First-principles data

Cs₆PtTe₂ [Fm-3m, No. 225] / r2SCAN+rVV10 / net magnetic moment 0.00 μB/atom
MgNiSn [F-43m, No. 216] / r²SCAN / net magnetic moment 0.00 μB/atom